[r2SCAN shifted to the HSE06 gap] TlOF [Pnma, No. 62]: refractive index in the long-wavelength limit = 2.16, electronic contribution to the dielectric constant = 4.68, optical constant n at 589 nm = 2.42, static electronic birefringence = 0.186, birefringence (λ = 589 nm) = 0.104, energy at which direct absorption first reaches 1 per micrometre = 2.16 eV
[r2SCAN+U shifted to the HSE06 gap] K3Ba2UO6 [C2/m, No. 12]: refractive index in the long-wavelength limit = 1.82, electronic contribution to the dielectric constant = 3.31, optical constant n at 589 nm = 1.85, static electronic birefringence = 0.061, birefringence (λ = 589 nm) = 0.067, V_d = 34
[r2SCAN+rVV10 shifted to the HSE06 gap] GdPuCl6 [C2, No. 5]: refractive index in the long-wavelength limit = 1.70, electronic contribution to the dielectric constant = 2.87, optical constant n at 589 nm = 1.72, static electronic birefringence = 0.050, birefringence (λ = 589 nm) = 0.055, V_d = 46
[r2SCAN+rVV10 shifted to the HSE06 gap] Tl2PrYSe4 [P2/m, No. 10]: refractive index in the long-wavelength limit = 2.72, electronic contribution to the dielectric constant = 7.41, optical constant n at 589 nm = 2.99, static electronic birefringence = 0.066, birefringence (λ = 589 nm) = 0.086, energy at which direct absorption first reaches 1 per micrometre = 2.69 eV
[r2SCAN shifted to the HSE06 gap] Cu2InGaSe4 [I-4]: refractive index in the long-wavelength limit = 2.93, electronic contribution to the dielectric constant = 8.58, optical constant n at 589 nm = 3.18, static electronic birefringence = 0.032, birefringence (λ = 589 nm) = 0.049, energy at which direct absorption first reaches 1 per micrometre = 1.11 eV
[r2SCAN shifted to the HSE06 gap] NaReF8 [P4/nmm, No. 129]: refractive index in the long-wavelength limit = 1.72, electronic contribution to the dielectric constant = 2.96, optical constant n at 589 nm = 1.76, static electronic birefringence = 0.053, birefringence (λ = 589 nm) = 0.054, V_d = 25
[r2SCAN+rVV10 shifted to the HSE06 gap] C15H15BrN4 [P21/m, No. 11]: refractive index in the long-wavelength limit = 1.80, electronic contribution to the dielectric constant = 3.23, optical constant n at 589 nm = 1.85, static electronic birefringence = 0.374, birefringence (λ = 589 nm) = 0.428, V_d = 21
[r2SCAN+U+rVV10 shifted to the HSE06 gap] Fe3(SO4)2(OH)5·2H2O [P1, No. 1]: refractive index in the long-wavelength limit = 1.77, electronic contribution to the dielectric constant = 3.12, optical constant n at 589 nm = 1.81, static electronic birefringence = 0.057, birefringence (λ = 589 nm) = 0.071, V_d = 23 [observed: Fe6S4O21(H2O)9 (borgstroemite, R-3m): refractive index = 1.816 (at 589 nm, single tabulated value)]